{"formula": "Ir₃NbV₂", "sg": "P4/mmm, tetragonal", "xc": "vdW-DF-C09", "density of states N(E) averaged over approximately EF ± 0.2 eV [states/eV per atom]": 1.006}
{"formula": "HfSi₄Ta₂Ti", "sg": "Pmmm, orthorhombic", "xc": "rMS-RPBEl", "density of states N(E) averaged over approximately EF ± 0.2 eV [states/eV per atom]": 0.479}
{"formula": "C₄Ta₃Zr", "sg": "C2/m, monoclinic", "case": "-0.8% uniaxial strain parallel to [100]", "xc": "r2SCAN", "density of states N(E) averaged over approximately EF ± 0.2 eV [states/eV per atom]": 0.284, "E_strained − E_unstrained [meV atom⁻¹]": 1.139, "applied uniaxial stress (σ > 0 for tension) [GPa]": -3.774}
{"formula": "CoFe₅Pd₃Pt", "sg": "Pmm2, orthorhombic", "xc": "PBEsol", "density of states N(E) averaged over approximately EF ± 0.2 eV [states/eV per atom]": 0.762, "spin polarization around the Fermi energy [%]": -57.42, "maximum spin magnetic moment on a single atom [μB]": 2.970}
{"formula": "K2Ag", "sg": "P6/mmm", "xc": "PBEsol", "density of states N(E) averaged over approximately EF ± 0.2 eV [states/eV per atom]": 0.377, "mean Fermi speed [10⁵ m/s]": 6.909}
{"formula": "Cr₅Pb", "sg": "Cmmm, orthorhombic", "xc": "r2SCAN", "density of states N(E) averaged over approximately EF ± 0.2 eV [states/eV per atom]": 0.604}
{"formula": "AlBa₆PSb", "sg": "P-6, hexagonal", "xc": "PBEsol", "density of states N(E) averaged over approximately EF ± 0.2 eV [states/eV per atom]": 0.768}
{"formula": "Pt₈Ti", "sg": "I4/mmm, tetragonal", "case": "+1% uniaxial strain parallel to [001]", "xc": "PBEsol", "density of states N(E) averaged over approximately EF ± 0.2 eV [states/eV per atom]": 0.912, "E_strained − E_unstrained [meV atom⁻¹]": 0.827, "applied uniaxial stress (σ > 0 for tension) [GPa]": 1.898}
{"formula": "BiIn", "sg": "P4/mmm, tetragonal", "case": "4 GPa", "xc": "HSE06", "density of states N(E) averaged over approximately EF ± 0.2 eV [states/eV per atom]": 0.474}
{"formula": "Hf5Ti2N3", "sg": "R-3m", "xc": "PBEsol", "density of states N(E) averaged over approximately EF ± 0.2 eV [states/eV per atom]": 0.663}
{"formula": "CuO", "sg": "R3m, rhombohedral", "xc": "rSCAN", "density of states N(E) averaged over approximately EF ± 0.2 eV [states/eV per atom]": 1.153}
{"formula": "HfMgNi₄", "sg": "F-43m, cubic", "xc": "r2SCAN", "density of states N(E) averaged over approximately EF ± 0.2 eV [states/eV per atom]": 0.666}
{"formula": "C40 Si₂Ta", "case": "biaxial ε∥ = -1.5%, (0001) plane", "xc": "v2-sregTM", "density of states N(E) averaged over approximately EF ± 0.2 eV [states/eV per atom]": 0.374}
{"formula": "Au₄Rh", "sg": "Immm, orthorhombic", "xc": "r2SCAN+rVV10", "density of states N(E) averaged over approximately EF ± 0.2 eV [states/eV per atom]": 0.754}
{"formula": "CGe", "sg": "P-4m2, tetragonal", "case": "lattice fixed to that of SiC", "xc": "HSE06", "density of states N(E) averaged over approximately EF ± 0.2 eV [states/eV per atom]": 0.205}
{"formula": "Mn₃Ni₅", "sg": "I4/mmm, tetragonal", "xc": "MS-B86bl", "density of states N(E) averaged over approximately EF ± 0.2 eV [states/eV per atom]": 0.799, "spin polarization around the Fermi energy [%]": -65.98, "maximum spin magnetic moment on a single atom [μB]": 3.655}
{"formula": "Be₄GeOs", "sg": "F-43m, cubic", "xc": "SCAN", "density of states N(E) averaged over approximately EF ± 0.2 eV [states/eV per atom]": 0.144}
{"formula": "Hf₃Ti₂W", "sg": "P4/mmm, tetragonal", "xc": "vdW-DF-cx", "density of states N(E) averaged over approximately EF ± 0.2 eV [states/eV per atom]": 1.879}
{"formula": "Pt3Zn2Sn", "sg": "P-3m1", "xc": "PBEsol", "density of states N(E) averaged over approximately EF ± 0.2 eV [states/eV per atom]": 0.436}
{"formula": "Cu₆Sn", "sg": "R-3m, rhombohedral", "xc": "LAK", "density of states N(E) averaged over approximately EF ± 0.2 eV [states/eV per atom]": 0.280}
{"formula": "AlInPSb", "sg": "P2₁/m, monoclinic", "xc": "r2SCAN", "density of states N(E) averaged over approximately EF ± 0.2 eV [states/eV per atom]": 0.281}
{"formula": "Cd₂Fe₃Tl", "sg": "P4/mmm, tetragonal", "xc": "HSE06", "density of states N(E) averaged over approximately EF ± 0.2 eV [states/eV per atom]": 0.254, "spin polarization around the Fermi energy [%]": -17.76, "maximum spin magnetic moment on a single atom [μB]": 3.259}
{"formula": "NpP₂", "sg": "P4/nmm, tetragonal", "xc": "PBEsol", "density of states N(E) averaged over approximately EF ± 0.2 eV [states/eV per atom]": 1.905, "spin polarization around the Fermi energy [%]": 78.29, "maximum spin magnetic moment on a single atom [μB]": 2.427}
{"formula": "Co2Pt4AuCu", "sg": "P4mm", "xc": "HSE12", "density of states N(E) averaged over approximately EF ± 0.2 eV [states/eV per atom]": 0.284, "spin polarization around the Fermi energy [%]": -17.89, "maximum spin magnetic moment on a single atom [μB]": 2.501}
{"formula": "PtAg3", "sg": "Pm-3m", "case": "+2.4% shear strain between [001] and [110]", "xc": "LDA", "density of states N(E) averaged over approximately EF ± 0.2 eV [states/eV per atom]": 0.287, "mean Fermi speed [10⁵ m/s]": 8.434}
{"formula": "NbAg2", "sg": "P6/mmm", "xc": "PBEsol+SOC", "density of states N(E) averaged over approximately EF ± 0.2 eV [states/eV per atom]": 0.329, "mean Fermi speed [10⁵ m/s]": 4.775}
{"formula": "BiLa", "sg": "P4/mmm, tetragonal", "case": "1.5 GPa", "xc": "r2SCAN", "density of states N(E) averaged over approximately EF ± 0.2 eV [states/eV per atom]": 0.389}
{"formula": "BaO₃Ru", "sg": "P6₃mc, hexagonal", "case": "(10-10) biaxial strain, ε∥ = +3%, ε⊥ = 0", "xc": "r2SCAN", "density of states N(E) averaged over approximately EF ± 0.2 eV [states/eV per atom]": 0.647, "E_strained − E_unstrained [meV atom⁻¹]": 14.55, "mean in-plane stress σ∥ (positive = tensile) [GPa]": 5.471}
{"formula": "AgAuNiSb", "sg": "P3m1, trigonal", "xc": "HISS+SOC", "density of states N(E) averaged over approximately EF ± 0.2 eV [states/eV per atom]": 0.309, "mean Fermi speed [10⁵ m/s]": 7.867}
{"formula": "MoNb₄W₅", "sg": "P4/mmm, tetragonal", "xc": "TM", "density of states N(E) averaged over approximately EF ± 0.2 eV [states/eV per atom]": 0.517}
{"formula": "Al₃Ta₂Ti₂", "sg": "R-3m, rhombohedral", "xc": "LDA", "density of states N(E) averaged over approximately EF ± 0.2 eV [states/eV per atom]": 0.876}
{"formula": "hexagonal B₂Nb", "case": "biaxial ε∥ = +3.6%, (10-10) plane", "xc": "SG4", "density of states N(E) averaged over approximately EF ± 0.2 eV [states/eV per atom]": 0.376, "mean Fermi speed [10⁵ m/s]": 7.645, "E_strained − E_unstrained [meV atom⁻¹]": 44.37, "mean in-plane stress σ∥ (positive = tensile) [GPa]": 20.66}